CsRbS (P63/mmc); PBEsol (remark: doubtful); hole effective mass mh* harmonically averaged over directions: 0.693 mₑ
Ti3Si5C8 (P3m1); PBEsol; hole effective mass mh* harmonically averaged over directions: 0.509 mₑ; G_Hill: 82.20 GPa; aggregate Young's modulus Y (VRH): 216.4 GPa; c11: 375.1 GPa; c12: 115.3 GPa
AlBHfPbSe6 (R3); r2SCAN (remark: doubtful); hole effective mass mh* harmonically averaged over directions: 0.653 mₑ
Br2HK (R-3m); PBEsol; hole effective mass mh* harmonically averaged over directions: 1.504 mₑ; G_Hill: 1.54 GPa; aggregate Young's modulus Y (VRH): 4.40 GPa; c11: 11.11 GPa; c12: 8.08 GPa
AgOScSe (P4/nmm); rMS-RPBEl (remark: doubtful); hole effective mass mh* harmonically averaged over directions: 0.583 mₑ
CdNa2SnTe4 (I-4); r2SCAN; hole effective mass mh* harmonically averaged over directions: 0.464 mₑ
Al3GaGeO8 (Cm); r2SCAN; hole effective mass mh* harmonically averaged over directions: 4.292 mₑ; highest Gamma-point phonon wavenumber of the calculated cell: 897.7 cm^-1; Ga4GeO8–Al4GeO8 mixing energy (C2/m endmembers as reference): 8.257 meV/atom
GeNaP (R3m); SCAN; hole effective mass mh* harmonically averaged over directions: 0.449 mₑ
Mg4HgSTe4 (R3m); rVV10; hole effective mass mh* harmonically averaged over directions: 0.205 mₑ
CaPbCdO2I2 (Cm); PBEsol; hole effective mass mh* harmonically averaged over directions: 0.968 mₑ; G_Hill: 15.51 GPa; aggregate Young's modulus Y (VRH): 40.27 GPa; highest Gamma-point phonon wavenumber of the calculated cell: 472.1 cm^-1; Hill-averaged Poisson ratio: 0.298; longitudinal wave velocity of the polycrystalline aggregate: 2.905 km/s
HgMg5O6 (P2/m); mBJ; hole effective mass mh* harmonically averaged over directions: 1.425 mₑ
IrNaS2 (P-3m1); PBEsol; hole effective mass mh* harmonically averaged over directions: 0.888 mₑ; G_Hill: 40.26 GPa; aggregate Young's modulus Y (VRH): 103.0 GPa; c11: 178.0 GPa; c12: 61.94 GPa